Calculated properties

## InGaZnO₄ (amorphous, initially bare) after HF adsorption to a surface coverage of 6.0 per square nanometer, 1.16 nm² supercell
r2SCAN+rVV10 results
remark: a rebuilt layer, which a real surface needn't reach; one patch of a glass that a learned potential made
mean net Bader charge before modification, lifted surface O atoms bonded to 1 added H atoms: -1.27 e
average Bader atomic charge after the modification, for lifted surface O bonded to 1 of the added H: -1.23 e
mean interatomic distance r(O–Zn) in the unmodified structure for back bonds that remain intact when surface O binds 1 added H and is lifted: 1.866 Å
average length of the remaining back bonds to Zn on the modified surface, for lifted surface O binding 1 added H: 1.891 Å

## N/Cu(110) with 1.4 N atoms nm⁻² adsorbed on the originally clean surface, 0.72 nm² supercell
r2SCAN+rVV10 results
initial-state mean Bader charge of the surface copper atoms that go on to bond 1 added N: -0.01 e
mean net atomic charge (Bader) after modification, surface Cu with 1 added N neighbors: 0.23 e
avg. Cu-Cu back bond length, surface before modification, intact bonds, surface Cu with 1 added N: 2.484 Å
mean bond distance from surface Cu carrying 1 added N to its back-bonded Cu neighbours, intact bonds, after modification: 2.518 Å

## Al₂O₃ (amorphous, initially bare) after HF adsorption to a surface coverage of 2.7 per square nanometer, 1.11 nm² supercell
r2SCAN+rVV10 results
remark: a rebuilt layer, which a real surface needn't reach; one patch of a glass that a learned potential made
mean net Bader charge before modification, lifted surface Al atoms bonded to 1 added F atoms: 2.57 e
average Bader atomic charge after the modification, for lifted surface Al bonded to 1 of the added F: 2.59 e
mean interatomic distance r(Al–O) in the unmodified structure for back bonds that remain intact when surface Al binds 1 added F and is lifted: 1.796 Å
average length of the remaining back bonds to O on the modified surface, for lifted surface Al binding 1 added F: 1.795 Å

## β-Si₃N₄(0001) with 6.0 OH and 6.0 NH per nm², in which F has replaced 0.7 OH per nm², 1.50 nm² supercell
r2SCAN+rVV10 results
remark: the starting surface has a lower form
initial-state mean Bader charge of the surface silicon atoms that go on to bond 1 added F: 3.25 e
mean net atomic charge (Bader) after modification, surface Si with 1 added F neighbors: 3.26 e
avg. Si-N back bond length, surface before modification, intact bonds, surface Si with 1 added F: 1.724 Å
mean bond distance from surface Si carrying 1 added F to its back-bonded N neighbors, intact bonds, after modification: 1.711 Å

## (001) surface of hydroxylated monoclinic HfO₂, 7.6 bridging OH groups per nm², following adsorption of 5.7 HF per nm², 1.05 nm² supercell
r2SCAN+rVV10 results
remark: a rebuilt layer, which a real surface needn't reach
initial-state mean Bader charge of the surface hafnium atoms that go on to bond 1 added F: 2.70 e
mean net atomic charge (Bader) after modification, surface Hf with 1 added F neighbors: 2.77 e
avg. Hf-O back bond length, surface before modification, intact bonds, surface Hf with 1 added F: 2.129 Å
mean bond distance from surface Hf carrying 1 added F to its back-bonded O neighbors, intact bonds, after modification: 2.160 Å

## GaN(0001) surface with 3/4 ML NH₂ and 1/4 ML NH₃ atop Ga, after substitution of F for 2.9 NH₂ per nm², 1.05 nm² supercell
r2SCAN+rVV10 results
remark: the polar slab has an unscreened field
initial-state mean Bader charge of the surface gallium atoms that go on to bond 1 added F: 1.68 e
mean net atomic charge (Bader) after modification, surface Ga with 1 added F neighbors: 1.77 e
avg. Ga-N back bond length, surface before modification, intact bonds, surface Ga with 1 added F: 1.949 Å
mean bond distance from surface Ga carrying 1 added F to its back-bonded N neighbors, intact bonds, after modification: 1.925 Å

## initially bare Al(111), after adsorbing 4.8 Cl per nm², 0.83 nm² cell
r2SCAN+rVV10 results
remark: a rebuilt layer, which a real surface needn't reach
initial-state mean Bader charge of the surface aluminum atoms that go on to bond 1 added Cl: 0.01 e
mean net atomic charge (Bader) after modification, surface Al with 1 added Cl neighbors: 0.31 e
avg. Al-Al back bond length, surface before modification, intact bonds, surface Al with 1 added Cl: 2.835 Å
mean bond distance from surface Al carrying 1 added Cl to its back-bonded Al neighbours, intact bonds, after modification: 2.862 Å

## initially bare wurtzite ZnO(10-10), after replacing 1.5 O per nm² by 2 F each, 1.34 nm² cell
r2SCAN+rVV10 results
initial-state mean Bader charge of the surface zinc atoms that go on to bond 1 added F: 1.27 e
mean net atomic charge (Bader) after modification, surface Zn with 1 added F neighbors: 1.32 e
avg. Zn-O back bond length, surface before modification, intact bonds, surface Zn with 1 added F: 1.946 Å
mean bond distance from surface Zn carrying 1 added F to its back-bonded O neighbors, intact bonds, after modification: 1.939 Å

## initially bare Si0.5Ge0.5(100), with buckled dimers (p(2×2)), after adsorbing 8.2 Br per nm², 1.23 nm² supercell
r2SCAN+rVV10 results
remark: a rebuilt layer, which a real surface needn't reach; one random arrangement of the alloy
initial-state mean Bader charge of the surface germanium atoms that go on to bond 1 added Br: -0.08 e
mean net atomic charge (Bader) after modification, surface Ge with 1 added Br neighbors: 0.22 e
mean length of the intact back bonds to Ge, Si before the modification (surface Ge bonded to 1 Br of the added atoms): 2.491 Å
mean length of the intact back bonds to Ge, Si after the modification (surface Ge bonded to 1 Br of the added atoms): 2.440 Å

## H-saturated Si(110) (one H bonded to each top Si atom) after 3.2 HCl per nm² have been adsorbed, 1.25 nm² supercell
r2SCAN+rVV10 results
remark: a rebuilt layer, which a real surface needn't reach
initial-state mean Bader charge of the surface silicon atoms that go on to bond 1 added H: 0.33 e
avg. Si-Si back bond length, surface before modification, intact bonds, surface Si with 1 added H: 2.350 Å
mean bond distance from surface Si carrying 1 added H to its back-bonded Si neighbours, intact bonds, after modification: 2.343 Å

## pristine rutile TiO₂(110) after adsorption of 5.2 HCl/nm², 1.15 nm² supercell
r2SCAN+rVV10 results
remark: a rebuilt layer, which a real surface needn't reach; sensitive to the slab's thickness
initial-state mean Bader charge of the surface titanium atoms that go on to bond 1 added Cl: 2.33 e
mean net atomic charge (Bader) after modification, surface Ti with 1 added Cl neighbors: 2.32 e
avg. Ti-O back bond length, surface before modification, intact bonds, surface Ti with 1 added Cl: 1.961 Å
mean bond distance from surface Ti carrying 1 added Cl to its back-bonded O neighbors, intact bonds, after modification: 1.951 Å

## initially bare AlN(10-10), after adsorbing 6.5 HF per nm², 0.93 nm² cell
r2SCAN+rVV10 results
initial-state mean Bader charge of the surface aluminum atoms that go on to bond 1 added F: 2.43 e
mean net atomic charge (Bader) after modification, surface Al with 1 added F neighbors: 2.53 e
avg. Al-N back bond length, surface before modification, intact bonds, surface Al with 1 added F: 1.810 Å
mean bond distance from surface Al carrying 1 added F to its back-bonded N neighbors, intact bonds, after modification: 1.889 Å

## initially bare α-quartz SiO2(0001), closed by siloxane bridges, after replacing 7.0 O per nm² by 2 F each, 1.44 nm² cell
r2SCAN+rVV10 results
remark: a rebuilt layer, which a real surface needn't reach
initial-state mean Bader charge of the surface silicon atoms that go on to bond 2 added F: 3.35 e
mean net atomic charge (Bader) after modification, surface Si with 2 added F neighbors: 3.38 e
avg. Si-O back bond length, surface before modification, intact bonds, surface Si with 2 added F: 1.600 Å
mean bond distance from surface Si carrying 2 added F to its back-bonded O neighbors, intact bonds, after modification: 1.601 Å

## hydroxylated β-Ga₂O₃(010) (initially 5.8 terminal and 5.8 bridging OH/nm²) with 2.9 OH/nm² replaced by Cl, 1.37 nm² supercell
r2SCAN+rVV10 results
initial-state mean Bader charge of the surface gallium atoms that go on to bond 1 added Cl: 2.00 e
mean net atomic charge (Bader) after modification, surface Ga with 1 added Cl neighbors: 1.93 e
avg. Ga-O back bond length, surface before modification, intact bonds, surface Ga with 1 added Cl: 1.939 Å
mean bond distance from surface Ga carrying 1 added Cl to its back-bonded O neighbors, intact bonds, after modification: 1.933 Å

## hydroxylated bixbyite In2O3(111), with 3.4 bridging OH per nm², after adsorbing 3.4 HCl per nm², 1.78 nm² cell
r2SCAN+rVV10 results
remark: a rebuilt layer, which a real surface needn't reach
initial-state mean Bader charge of the surface oxygen atoms that go on to bond 1 added H: -1.26 e
mean net atomic charge (Bader) after modification, surface O with 1 added H neighbors: -1.25 e
avg. O-In back bond length, surface before modification, intact bonds, surface O with 1 added H: 2.178 Å
mean bond distance from surface O carrying 1 added H to its back-bonded In neighbors, intact bonds, after modification: 2.258 Å

## HF-dosed m-ZrO₂(1̄11), initially clean, at an uptake of 0.8 HF nm⁻², 1.33 nm² supercell
r2SCAN+rVV10 results
initial-state mean Bader charge of the surface zirconium atoms that go on to bond 1 added F: 2.65 e
mean net atomic charge (Bader) after modification, surface Zr with 1 added F neighbors: 2.70 e
avg. Zr-O back bond length, surface before modification, intact bonds, surface Zr with 1 added F: 2.115 Å
mean bond distance from surface Zr carrying 1 added F to its back-bonded O neighbors, intact bonds, after modification: 2.180 Å

## initially bare NiAl(110), after adsorbing 17.3 N per nm², 0.92 nm² cell
r2SCAN+rVV10 results
remark: a rebuilt layer, which a real surface needn't reach
initial-state mean Bader charge of the surface nickel atoms that go on to bond 1 added N: -1.77 e
mean net atomic charge (Bader) after modification, surface Ni with 1 added N neighbors: -0.83 e
avg. Ni-Al back bond length, surface before modification, intact bonds, surface Ni with 1 added N: 2.468 Å
mean bond distance from surface Ni carrying 1 added N to its back-bonded Al neighbors, intact bonds, after modification: 2.531 Å

## 4H-SiC(0001), with one H on each top Si atom, after adsorbing 4.1 HF per nm², 0.98 nm² supercell
r2SCAN+rVV10 results
remark: a rebuilt layer, which a real surface needn't reach; on the hexagonally stacked one of this polytype's two terraces
initial-state mean Bader charge of the surface carbon atoms that go on to bond 1 added H: -2.89 e
mean net atomic charge (Bader) after modification, surface C with 1 added H neighbors: -2.19 e
avg. C-Si back bond length, surface before modification, intact bonds, surface C with 1 added H: 1.883 Å
mean bond distance from surface C carrying 1 added H to its back-bonded Si neighbors, intact bonds, after modification: 1.874 Å

## initially bare Ag(100), after adsorbing 12.0 Br per nm², 1.33 nm² cell
r2SCAN+rVV10 results
remark: a rebuilt layer, which a real surface needn't reach
mean net Bader charge before modification, lifted surface Ag atoms bonded to 4 added Br atoms: -0.02 e
average Bader atomic charge after the modification, for lifted surface Ag bonded to 4 of the added Br: 0.48 e
mean Ag–Ag back-bond length before modification (intact bonds, lifted surface Ag bonded to 4 added Br): 2.883 Å
avg. d(Ag–Ag) of intact backbonds after modification (lifted surface Ag bound to 4 added Br): 3.047 Å

## RuAl(110) surface carrying 23.9 adsorbed fluorine atoms per nm², with no adsorbates beforehand, 1.00 nm² supercell
r2SCAN+rVV10 results
remark: a rebuilt layer, which a real surface needn't reach; r2SCAN+rVV10's magnetism here may be an artefact
initial-state mean Bader charge of the surface aluminum atoms that go on to bond 3 added F: 1.72 e
mean net atomic charge (Bader) after modification, surface Al with 3 added F neighbors: 2.34 e
avg. Al-Ru back bond length, surface before modification, intact bonds, surface Al with 3 added F: 2.565 Å
mean bond distance from surface Al carrying 3 added F to its back-bonded Ru neighbors, intact bonds, after modification: 2.414 Å

## Br/Ru(0001) with 4.0 Br atoms nm⁻² adsorbed on the originally clean surface, 0.76 nm² supercell
r2SCAN+rVV10 results
initial-state mean Bader charge of the surface ruthenium atoms that go on to bond 1 added Br: -0.06 e
mean net atomic charge (Bader) after modification, surface Ru with 1 added Br neighbors: 0.07 e
avg. Ru-Ru back bond length, surface before modification, intact bonds, surface Ru with 1 added Br: 2.656 Å
mean bond distance from surface Ru carrying 1 added Br to its back-bonded Ru neighbours, intact bonds, after modification: 2.660 Å

## initially bare Mo(110), after adsorbing 4.8 Cl per nm², 0.84 nm² cell
r2SCAN+rVV10 results
initial-state mean Bader charge of the surface molybdenum atoms that go on to bond 1 added Cl: -0.07 e
mean net atomic charge (Bader) after modification, surface Mo with 1 added Cl neighbors: 0.15 e
avg. Mo-Mo back bond length, surface before modification, intact bonds, surface Mo with 1 added Cl: 2.695 Å
mean bond distance from surface Mo carrying 1 added Cl to its back-bonded Mo neighbours, intact bonds, after modification: 2.703 Å